{"formula": "rhombohedral Sc2SnO", "sg": "R-3m", "xc": "DFT (PBEsol)", "in-plane ρ0 × λ (⊥ c) [10⁻¹⁶ Ω m²]": 9.504, "νH": 0.280, "speed of sound (longitudinal, polycrystalline) [km s⁻¹]": 5.768, "polycrystalline shear wave velocity [km s⁻¹]": 3.188, "elastic Debye temperature θD [K]": 416.6}
{"formula": "trigonal TiMoP2", "sg": "P-3m1", "xc": "r2SCAN meta-GGA", "in-plane ρ0 × λ (⊥ c) [10⁻¹⁶ Ω m²]": 15.40, "ρ0λ along c [10⁻¹⁶ Ω m²]": 21.46}
{"formula": "CaPtAl3", "sg": "I4mm", "xc": "DFT (PBEsol)", "in-plane ρ0 × λ (⊥ c) [10⁻¹⁶ Ω m²]": 11.16, "ρ0λ along c [10⁻¹⁶ Ω m²]": 13.11, "νH": 0.326, "speed of sound (longitudinal, polycrystalline) [km s⁻¹]": 4.873, "polycrystalline shear wave velocity [km s⁻¹]": 2.477, "elastic Debye temperature θD [K]": 307.8}
{"formula": "Zr2GaC", "sg": "R-3m", "xc": "r2SCAN meta-GGA", "in-plane ρ0 × λ (⊥ c) [10⁻¹⁶ Ω m²]": 13.57, "ρ0λ along c [10⁻¹⁶ Ω m²]": 39.01, "relative energy E_rel (reference: R3m structure) [meV/atom]": -22.67}
{"formula": "tetragonal Zr2ZnGa", "sg": "P4/mmm", "case": "fixed Zr2ZnAl cell", "xc": "DFT (PBEsol)", "in-plane ρ0 × λ (⊥ c) [10⁻¹⁶ Ω m²]": 8.896, "ρ0λ along c [10⁻¹⁶ Ω m²]": 23.22}
{"formula": "tetragonal Ni2CuGa", "sg": "I-4m2", "xc": "BEEF-vdW", "in-plane ρ0 × λ (⊥ c) [10⁻¹⁶ Ω m²]": 10.44, "ρ0λ along c [10⁻¹⁶ Ω m²]": 6.436}
{"formula": "tetragonal NiZnSi", "sg": "P4_2/mmc", "xc": "DFT (PBEsol)", "in-plane ρ0 × λ (⊥ c) [10⁻¹⁶ Ω m²]": 7.915, "ρ0λ along c [10⁻¹⁶ Ω m²]": 8.517, "νH": 0.329, "speed of sound (longitudinal, polycrystalline) [km s⁻¹]": 5.871, "polycrystalline shear wave velocity [km s⁻¹]": 2.962, "elastic Debye temperature θD [K]": 413.5}
{"formula": "tetragonal AlSc2Hf", "sg": "P4/mmm", "xc": "r2SCAN meta-GGA", "in-plane ρ0 × λ (⊥ c) [10⁻¹⁶ Ω m²]": 11.65, "ρ0λ along c [10⁻¹⁶ Ω m²]": 20.42}
{"formula": "trigonal PdAuNiSn", "sg": "P3m1", "case": "fixed InAuNiSn cell", "xc": "r2SCAN meta-GGA", "in-plane ρ0 × λ (⊥ c) [10⁻¹⁶ Ω m²]": 13.31, "ρ0λ along c [10⁻¹⁶ Ω m²]": 15.75}
{"formula": "alpha-titanium", "sg": "P6_3/mmc", "xc": "DFT-LDA", "in-plane ρ0 × λ (⊥ c) [10⁻¹⁶ Ω m²]": 11.97, "ρ0λ along c [10⁻¹⁶ Ω m²]": 9.305}
{"formula": "tetragonal Zr2AuAg", "sg": "P4/mmm", "case": "fixed Zr2AuZn cell", "xc": "DFT (PBEsol)", "in-plane ρ0 × λ (⊥ c) [10⁻¹⁶ Ω m²]": 5.317, "ρ0λ along c [10⁻¹⁶ Ω m²]": 8.295}
{"formula": "Ag2HfZn3", "sg": "P4/mmm", "xc": "DFT (PBEsol)", "in-plane ρ0 × λ (⊥ c) [10⁻¹⁶ Ω m²]": 9.237, "ρ0λ along c [10⁻¹⁶ Ω m²]": 27.26, "νH": 0.342, "speed of sound (longitudinal, polycrystalline) [km s⁻¹]": 4.080, "polycrystalline shear wave velocity [km s⁻¹]": 2.000, "elastic Debye temperature θD [K]": 266.0}
{"formula": "Hf4PdGa", "sg": "I422", "xc": "DFT (PBEsol)", "in-plane ρ0 × λ (⊥ c) [10⁻¹⁶ Ω m²]": 24.84, "ρ0λ along c [10⁻¹⁶ Ω m²]": 10.39, "νH": 0.405, "speed of sound (longitudinal, polycrystalline) [km s⁻¹]": 3.652, "polycrystalline shear wave velocity [km s⁻¹]": 1.457, "elastic Debye temperature θD [K]": 184.0}
{"formula": "tetragonal Ti2MoGa", "sg": "P4/mmm", "xc": "r2SCAN meta-GGA", "in-plane ρ0 × λ (⊥ c) [10⁻¹⁶ Ω m²]": 10.77, "ρ0λ along c [10⁻¹⁶ Ω m²]": 17.09}
{"formula": "Pt2Cu", "sg": "I4/mmm", "xc": "BEEF-vdW", "in-plane ρ0 × λ (⊥ c) [10⁻¹⁶ Ω m²]": 5.614, "ρ0λ along c [10⁻¹⁶ Ω m²]": 8.207}
{"formula": "trigonal CuZrSe2", "sg": "P-3m1", "xc": "r2SCAN meta-GGA", "in-plane ρ0 × λ (⊥ c) [10⁻¹⁶ Ω m²]": 11.44, "ρ0λ along c [10⁻¹⁶ Ω m²]": 94.57}
{"formula": "tetragonal CoCuAl2", "sg": "P4/mmm", "case": "fixed TiCuAl2 cell", "xc": "DFT (PBEsol)", "remark": "doubtful: two programs disagree under PBEsol", "in-plane ρ0 × λ (⊥ c) [10⁻¹⁶ Ω m²]": 11.04}
{"formula": "tetragonal Ti2TaSb", "sg": "P4/mmm", "xc": "r2SCAN meta-GGA", "in-plane ρ0 × λ (⊥ c) [10⁻¹⁶ Ω m²]": 14.62, "ρ0λ along c [10⁻¹⁶ Ω m²]": 11.80}
{"formula": "bcc tantalum", "case": "uniaxial strain ∥ [111]: -1.2%", "xc": "MS-PBEl", "in-plane ρ0 × λ (⊥ c) [10⁻¹⁶ Ω m²]": 4.103, "ρ0λ along c [10⁻¹⁶ Ω m²]": 4.155, "ΔE vs. the undeformed cell [meV/atom]": 1.166, "stress along the uniaxial loading direction (positive for tension) [GPa]": -1.888}
{"formula": "tetragonal Pt2CuAl", "sg": "P4/mmm", "xc": "r2SCAN meta-GGA", "in-plane ρ0 × λ (⊥ c) [10⁻¹⁶ Ω m²]": 24.46, "ρ0λ along c [10⁻¹⁶ Ω m²]": 15.75}
{"formula": "tetragonal TiPd2Cu", "sg": "I4/mmm", "xc": "DFT (PBEsol)", "in-plane ρ0 × λ (⊥ c) [10⁻¹⁶ Ω m²]": 16.88, "ρ0λ along c [10⁻¹⁶ Ω m²]": 9.019, "νH": 0.315, "speed of sound (longitudinal, polycrystalline) [km s⁻¹]": 5.569, "polycrystalline shear wave velocity [km s⁻¹]": 2.894, "elastic Debye temperature θD [K]": 401.9}
{"formula": "tetragonal Pd2CuIn", "sg": "I4/mmm", "xc": "N12", "in-plane ρ0 × λ (⊥ c) [10⁻¹⁶ Ω m²]": 13.96, "ρ0λ along c [10⁻¹⁶ Ω m²]": 7.897}
{"formula": "tetragonal Zr2Al", "sg": "I4/mmm", "xc": "r2SCAN meta-GGA", "in-plane ρ0 × λ (⊥ c) [10⁻¹⁶ Ω m²]": 9.500, "ρ0λ along c [10⁻¹⁶ Ω m²]": 19.15}
{"formula": "tetragonal Hf2MoCu", "sg": "P4/mmm", "xc": "r2SCAN meta-GGA", "in-plane ρ0 × λ (⊥ c) [10⁻¹⁶ Ω m²]": 8.387, "ρ0λ along c [10⁻¹⁶ Ω m²]": 10.19}
{"formula": "hexagonal MgPd2Zn3", "sg": "P6/mmm", "xc": "DFT (PBEsol)", "in-plane ρ0 × λ (⊥ c) [10⁻¹⁶ Ω m²]": 14.06, "ρ0λ along c [10⁻¹⁶ Ω m²]": 7.710, "νH": 0.335, "speed of sound (longitudinal, polycrystalline) [km s⁻¹]": 4.728, "polycrystalline shear wave velocity [km s⁻¹]": 2.355, "elastic Debye temperature θD [K]": 313.8}
{"formula": "hexagonal TiNiIn", "sg": "P6_3/mmc", "case": "fixed TiPtIn cell", "xc": "DFT (PBEsol)", "in-plane ρ0 × λ (⊥ c) [10⁻¹⁶ Ω m²]": 23.77, "ρ0λ along c [10⁻¹⁶ Ω m²]": 4.949}
{"formula": "fluorite-type cobalt disilicide", "case": "+2% biaxial strain in (001), no Poisson relaxation", "xc": "r2SCAN meta-GGA", "in-plane ρ0 × λ (⊥ c) [10⁻¹⁶ Ω m²]": 9.421, "ρ0λ along c [10⁻¹⁶ Ω m²]": 9.900, "ΔE vs. the undeformed cell [meV/atom]": 12.63, "direction-averaged in-plane stress σip (positive for tension) [GPa]": 7.718}
{"formula": "hexagonal CaNi3Zn2", "sg": "P6/mmm", "xc": "DFT (PBEsol)", "in-plane ρ0 × λ (⊥ c) [10⁻¹⁶ Ω m²]": 18.05, "ρ0λ along c [10⁻¹⁶ Ω m²]": 6.661, "νH": 0.275, "speed of sound (longitudinal, polycrystalline) [km s⁻¹]": 5.459, "polycrystalline shear wave velocity [km s⁻¹]": 3.040, "elastic Debye temperature θD [K]": 415.1}
{"formula": "Au", "sg": "Fm-3m", "case": "+1.5% uniaxial strain along [111]", "xc": "DFT (PBEsol)", "in-plane ρ0 × λ (⊥ c) [10⁻¹⁶ Ω m²]": 8.293, "ρ0λ along c [10⁻¹⁶ Ω m²]": 8.482, "stress along the uniaxial loading direction (positive for tension) [GPa]": 1.151}
{"formula": "hexagonal LaZnSi", "sg": "P6_3/mmc", "xc": "DFT (PBEsol)", "in-plane ρ0 × λ (⊥ c) [10⁻¹⁶ Ω m²]": 14.21, "ρ0λ along c [10⁻¹⁶ Ω m²]": 19.37, "νH": 0.207, "speed of sound (longitudinal, polycrystalline) [km s⁻¹]": 5.292, "polycrystalline shear wave velocity [km s⁻¹]": 3.216, "elastic Debye temperature θD [K]": 379.1}
{"formula": "fcc Ir", "sg": "Fm-3m", "case": "-0.75% uniaxial strain along [111]", "xc": "r2SCAN+D3(BJ)", "in-plane ρ0 × λ (⊥ c) [10⁻¹⁶ Ω m²]": 3.680, "ρ0λ along c [10⁻¹⁶ Ω m²]": 3.755, "ΔE vs. the undeformed cell [meV/atom]": 1.641, "stress along the uniaxial loading direction (positive for tension) [GPa]": -5.090}
{"formula": "full-Heusler ScPd2Sn", "case": "uniaxial strain ∥ [001]: +1%", "xc": "DFT (PBEsol)", "in-plane ρ0 × λ (⊥ c) [10⁻¹⁶ Ω m²]": 14.30, "ρ0λ along c [10⁻¹⁶ Ω m²]": 13.85, "ΔE vs. the undeformed cell [meV/atom]": 0.210, "stress along the uniaxial loading direction (positive for tension) [GPa]": 0.386}